Simulation summary

We ran DD-PBE0 on HSE06 geometries on Al-site Ni (Ni_Al) in alpha-Al2O3 (R-3c) (charge -2, spin 1/2, about C1 symmetry, nucleus: O with 3 Al at 1.79 to 1.88 Å and 1 Ni at 1.97 Å, 1.97 Å from the atom with the most spin) and found that its isotropic ¹⁷O hyperfine coupling a is -19.6 MHz, its axial ¹⁷O hyperfine coupling b (A∥ = a + 2b) is -4.08 MHz, its quadrupole coupling eQVzz/h of ¹⁷O is 1.86 MHz and its net spin on the atom (in its Voronoi cell) is 0.017 electrons.
When a Ti–C defect pair (Ti_Hf–C_O) in HfO2 (Pca21) (charge +1, spin 1/2, on the O site with 3 Hf at a mean 2.10 Å, about C1 symmetry, nucleus: O with 3 Hf at 2.12 to 2.22 Å and 1 Ti at 2.19 Å, 2.91 Å from the atom with the most spin) is calculated with HSE06 hybrid DFT (remark: this charge is never the stable one; the electron may be partly the host's own), the isotropic ¹⁷O hyperfine coupling a is -7.41 MHz, the axial ¹⁷O hyperfine coupling b (A∥ = a + 2b) is -2.17 MHz, the quadrupole coupling eQVzz/h of ¹⁷O is -1.59 MHz, the field-gradient asymmetry η is 0.40, the net spin on the atom (in its Voronoi cell) is 0.017 electrons and the net s spin on the atom (in its PAW sphere) is 0.001 electrons.
When Zr-site Os (Os_Zr) in monoclinic ZrO2 (charge +1, spin 3/2, about C1 symmetry, nucleus: O with 1 Os at 2.04 Å and 3 Zr at 2.23 to 2.52 Å, 2.04 Å from the atom with the most spin) is calculated with PBEsol on HSE06 geometries, the isotropic ¹⁷O hyperfine coupling a is -1.70 MHz, the axial ¹⁷O hyperfine coupling b (A∥ = a + 2b) is 3.34 MHz, the quadrupole coupling eQVzz/h of ¹⁷O is -3.24 MHz and the net spin on the atom (in its Voronoi cell) is 0.133 electrons.
We ran HSE06 hybrid DFT on Ca on Ga's site next to Ti on Ga's site in beta-Ga2O3 (C2/m) (charge +1, spin 1/2, on the Ga site with 6 O at a mean 2.00 Å and the Ga site with 6 O at a mean 2.00 Å, about C1 symmetry, nucleus: O with 3 Ga at 1.86 to 1.95 Å, 2.76 Å from the atom with the most spin) and found that its isotropic ¹⁷O hyperfine coupling a is -8.04 MHz, its axial ¹⁷O hyperfine coupling b (A∥ = a + 2b) is -7.49 MHz, its quadrupole coupling eQVzz/h of ¹⁷O is 6.71 MHz, its field-gradient asymmetry η is 0.15, its net spin on the atom (in its Voronoi cell) is 0.040 electrons and its net s spin on the atom (in its PAW sphere) is 0.001 electrons.
When a H–Ta defect pair (H_i–Ta_Hf) in HfZrO4 (Pc) (polar orthorhombic phase, Hf and Zr in alternate (001) planes, charge -1, spin 1/2, about C1 symmetry, nucleus: O with 1 Ta at 2.05 Å, 2 Zr at 2.05 to 2.13 Å and 1 H at 2.28 Å, 2.05 Å from the atom with the most spin) is calculated with r2SCAN on HSE06 geometries (remark: in a test radical the isotropic part was over 25% off the all-electron value), the isotropic ¹⁷O hyperfine coupling a is -6.68 MHz and the axial ¹⁷O hyperfine coupling b (A∥ = a + 2b) is -5.37 MHz.